Computed values

- C20H12FeN8Pd (P-1): HSE06 hybrid DFT calculated smallest direct gap 2.88 eV, bandgap calculated with spin–orbit coupling (SOC) 2.87 eV
- Ba2Mn2OSe2F2 (I4/mmm): HSE06 hybrid DFT calculated smallest direct gap 3.16 eV
- Na2HgIn2I6 (P-1): r2SCAN+rVV10 calculated smallest direct gap 2.10 eV, bandgap calculated with spin–orbit coupling (SOC) 2.02 eV
- Ag2 Ge1 Te4 Tl2 (Fmm2, #42): HSE06 hybrid DFT calculated smallest direct gap 0.91 eV, bandgap calculated with spin–orbit coupling (SOC) 0.57 eV, calculated direct band gap with SOC 0.69 eV
- C$_{15}$H$_{10}$O$_{3}$ (Cc, #9): r2SCAN+rVV10 calculated smallest direct gap 2.27 eV
- S4 Y2 Zn1 (Fd$\bar{3}$m, #227): HSE06 hybrid DFT calculated smallest direct gap 1.64 eV, bandgap calculated with spin–orbit coupling (SOC) 1.61 eV
- Br2 H1 La1 O1 (P2$_{1}$/m, #11): HSE06 hybrid DFT calculated smallest direct gap 5.27 eV, bandgap calculated with spin–orbit coupling (SOC) 4.68 eV, calculated direct band gap with SOC 5.18 eV
- C$_{10}$H$_{20}$ClNO$_{3}$ (Cc, #9): HSE06 hybrid DFT calculated smallest direct gap 6.74 eV, bandgap calculated with spin–orbit coupling (SOC) 6.71 eV
- HfTiO4 (P2/c): HSE06 hybrid DFT calculated smallest direct gap 5.09 eV, bandgap calculated with spin–orbit coupling (SOC) 4.81 eV, calculated direct band gap with SOC 5.07 eV [experiment: HfTiO4 (orthorhombic, Pbcn): optical gap = 3.42 eV (film, annealed, indirect allowed transition, XPS Hf:Ti 0.38:0.62, optical absorption)]
- SrUBr6 (C2/c): HSE06 hybrid DFT calculated smallest direct gap 3.08 eV
- Cl6 In1 Na2 Sb1 (R3, #146): HSE06 hybrid DFT calculated smallest direct gap 3.55 eV, bandgap calculated with spin–orbit coupling (SOC) 3.19 eV, calculated direct band gap with SOC 3.23 eV
- Nb1 Np1 O4 (C2/c, #15): r2SCAN meta-GGA calculated smallest direct gap 0.81 eV, bandgap calculated with spin–orbit coupling (SOC) 0.59 eV
- disodium hexatitanate (C2/m, #12): HSE06 hybrid DFT calculated smallest direct gap 4.65 eV, bandgap calculated with spin–orbit coupling (SOC) 4.65 eV [experiment: band gap = 3.5 eV (powder)]
- Ag2 Ni1 S4 V1 (P$\bar{4}$2m, #111): HSE06 hybrid DFT calculated smallest direct gap 1.66 eV
- Cs2 O12 V1 W3 (R$\bar{3}$m, #166): HSE06 hybrid DFT calculated smallest direct gap 2.40 eV, bandgap calculated with spin–orbit coupling (SOC) 2.18 eV
- Y3SbO3 (C2/m): r2SCAN meta-GGA calculated smallest direct gap 1.20 eV, bandgap calculated with spin–orbit coupling (SOC) 0.70 eV